formula; case; method; remark; result
a-HfO2 with a surface OH coverage of 6.7 per nm²; reaction O-H* + SiH3Cl → O-SiH3* + HCl, A = 1.19 nm² per cell; rev-vdW-DF2//r2SCAN+rVV10; "r2SCAN+rVV10 missed its lab check on barriers; a lower path may exist; one patch of a glass that a learned potential made; other bonds change too"; "E_a from the adsorbed state 0.85 eV; E_TS − E(separated reactants) 0.34 eV"
methylated amorphous SiO2 (a model of SiOCH), with 2.8 Si-CH3 and 1.4 OH per nm²; "reaction C10H23Si* + H2 → C10H24Si + H* at a full inhibitor layer of (dimethylamino)dimethyl(octyl)silane (bound by SiMe2(nOct)(NMe2) + H* → SiC10H23* + C2H7N; 0.7 per nm²), 1.45 nm² cell, gas at 10 Pa"; transition-state theory on optB88-vdW//r2SCAN+rVV10; "r2SCAN+rVV10 missed its lab check on layers' densities and losses; one patch of a glass that a learned potential made; the slab may have a lower form"; "Arrhenius activation energy for desorption of the gaseous product at 250 °C 1.09 eV; log10(k_des/s⁻¹) of the gaseous product at 250 °C 8.0"
Si(100)-(2×1), with one NH2 and one H on each dimer, and every NH2 on the same side of the row; reaction Mo(CO)6 → MoC6O6(NH2)* (in which the surface's Si-N bond parts, with what it took from the surface in brackets), 1.18 nm² cell; optB88-vdW//r2SCAN+rVV10; r2SCAN+rVV10 missed its lab check on barriers; "E_a from the adsorbed state 1.18 eV; E_TS − E(separated reactants) 0.57 eV"
bare Ru(0001); "reaction Ru(tmm)(CO)3 → Ru(tmm)(CO)2* + CO* (Ru(tmm)(CO)3 = tricarbonyl(trimethylenemethane)ruthenium) at a full inhibitor layer of phenol (bound by phenol → C6H5O* + ½ H2; 2.5 per nm²), less one molecule per cell,, 1.57 nm² cell, gas at 10 Pa"; transition-state theory on rev-vdW-DF2//r2SCAN+rVV10; "not checked against measurements; with estimated vibrations"; "Arrhenius activation energy at 250 °C, relative to the adsorbed state 0.30 eV; base-10 logarithm of the unimolecular rate constant from the adsorbed state in s⁻¹ at 250 °C 10.1; log10 of the backward rate constant (s⁻¹) at 250 °C 11.8; log10 of the site-normalised forward rate (s⁻¹) at 250 °C, reverse step neglected 4.2"
β-Si3N4(0001) slab carrying 6.0 OH and 6.0 NH surface groups per nm²; "reaction O-[C4H12NSi]* + MoCl5 → O-MoCl4* + [C4H12NSi]Cl at a full inhibitor layer of bis(dimethylamino)dimethylsilane (bound by SiMe2(NMe2)2 + H* → SiC4H12N* + C2H7N; 2.0 per nm²), supercell area 1.50 nm², p_gas = 10 Pa"; transition-state theory on optB88-vdW//r2SCAN+rVV10; "not checked against measurements; an unconfirmed saddle; the slab has a lower form; with estimated vibrations"; base-10 logarithm of the unimolecular rate constant from the adsorbed state in s⁻¹ at 400 °C -14.8
bare Cu(111); "reaction HfCp2Me2 → HfC11H13* + CH3* (HfCp2Me2 = bis(cyclopentadienyl)dimethylhafnium) at a full inhibitor layer of pyridine (bound by pyridine → C5H4N* + ½ H2; 4.7 per nm²), 1.48 nm² cell"; rev-vdW-DF2//r2SCAN+rVV10; "not checked against measurements; a structure isn't fully relaxed; a surface atom is drawn up, over an unknown barrier; from a constrained structure, not a true saddle; the inhibitors move aside, over an unknown barrier"; "E_TS − E(separated reactants) 4.42 eV; E_a from the adsorbed state 4.96 eV; shift of the transition-state energy by the inhibitor, inhibited less uninhibited surface, each at its best site 4.36 eV"
wurtzite-type CoO(0001) surface with a bridging OH coverage of 5.7 nm⁻² (model of the native oxide of Co); "MoCl5 adsorbed on a full inhibitor layer of butylphosphonic acid (bound by BuPO3H2 → PC4H10O3* + H*; 2.8 per nm²), less one molecule per cell,, A = 1.40 nm² per cell"; optB88-vdW//r2SCAN+rVV10; "not checked against measurements; includes a rearrangement of the surface; its electronic state is in doubt; this method nearly closes the oxide's gap"; adsorption energy of the intact molecule, negative when bound -2.03 eV
pristine W(110); "reaction C8H18O3P* + H2O → OctPO3H2 + OH* at a full inhibitor layer of octylphosphonic acid (bound by OctPO3H2 → PC8H18O3* + ½ H2; 5.4 per nm²), A = 1.48 nm² per cell"; RPBE//r2SCAN+rVV10; r2SCAN+rVV10 missed its lab check on layers' densities and losses; "E_a from the adsorbed state 0.00 eV; E_TS − E(separated reactants) 0.50 eV; ΔE_rxn (separated reactants → adsorbed products) 0.32 eV; E(separated products) − E(separated reactants) -1.44 eV; desorption energy of the gaseous by-product -1.76 eV"
pristine (100) surface of TiN; "Mo(CO)6 adsorbed on a full inhibitor layer of pivalic acid (bound by tBuCOOH → C5H9O2* + ½ H2; 3.9 per nm²), less one molecule per cell,, supercell area 1.78 nm², p_gas = 10 Pa"; transition-state theory on rev-vdW-DF2//r2SCAN+rVV10; "not checked against measurements; its electronic state is in doubt; with estimated vibrations"; log10 of the equilibrium fractional coverage by the intact molecule at 250 °C, ignoring reactions -10.5
pristine Mo(110); "reaction C3H10NSi* → CH3* + C2H7NSi* at a full inhibitor layer of hexamethyldisilazane (bound by SiMe3(NHSiMe3) → SiC3H10N* + SiC3H9*; 1.3 per nm²), A = 1.54 nm² per cell"; transition-state theory on r2SCAN+rVV10; "this method missed its lab check on layers' densities and losses; with estimated vibrations"; "Arrhenius activation energy E_a,f of the forward step, T = 250 °C 0.78 eV; log10 of the forward-reaction A-factor (in 1/s) at 250 °C 12.5; log10 of the forward rate constant in s⁻¹ at 250 °C 4.9; log10 of the site-normalised forward rate (s⁻¹) at 250 °C, reverse step neglected 4.9"
disordered RuO2 on Ru(0001) with an OH density of 3.8 nm⁻² (ruthenium native-oxide model); "tetrakis(dimethylamido)hafnium adsorbed on a full inhibitor layer of acetylacetone (enol) (bound by Hacac + OH* → C5H7O2* + H2O; 2.5 per nm²), A = 1.57 nm² per cell"; transition-state theory on optB88-vdW//r2SCAN+rVV10; "not checked against measurements; its electronic state is in doubt; one patch of a glass that a learned potential made; with estimated vibrations"; "Arrhenius E_des for intact molecular desorption at 250 °C 1.60 eV; decadic logarithm of the molecular desorption rate constant in s⁻¹ at 150 °C 3.1; decadic logarithm of the molecular desorption rate constant in s⁻¹ at 250 °C 6.8; decadic logarithm of the molecular desorption rate constant in s⁻¹ at 350 °C 9.2"
clean C54-TiSi2(001) surface; "reaction MoO2Cl2 → MoO2Cl* + Cl* at a full inhibitor layer of bis(dimethylamino)dimethylsilane (bound by SiMe2(NMe2)2 → SiC4H12N* + C2H6N*; 1.3 per nm²), supercell area 1.57 nm², p_gas = 10 Pa"; transition-state theory on r2SCAN+rVV10; "not checked against measurements; an upper limit; the slab has a lower form; with estimated vibrations"; "lg(r_net / s⁻¹) per site, competing pathways excluded, T = 250 °C 4.2; lg(r_net / s⁻¹) per site, competing pathways excluded, T = 400 °C 4.2; lg(r_net / s⁻¹) per site, competing pathways excluded, T = 550 °C 4.1"